## B2 MnPd, -1.2% (001) biaxial strain
PBEsol+DMFT results
remark: not the ground state
largest lasting moment of a d shell in the paramagnet: 3.937 μB
largest instantaneous moment of a d shell: 4.018 μB

## W₅Rh (P4/mmm), lattice fixed to that of Cr₅Rh
PBEsol+DMFT results
largest lasting moment of a d shell in the paramagnet: 0.111 μB
largest instantaneous moment of a d shell: 1.249 μB
mass enhancement of the quasiparticles: 1.037

## MnTe₂ (R3̄m), -1.6% (0001) biaxial strain
PBEsol+DMFT results
largest lasting moment of a d shell in the paramagnet: 3.003 μB
largest instantaneous moment of a d shell: 3.257 μB

## MnNiV2O7 (C2), -4.5% uniaxial strain along [001]
PBEsol+DMFT results
remark: not the ground state
largest lasting moment of a d shell in the paramagnet: 4.787 μB
largest instantaneous moment of a d shell: 4.809 μB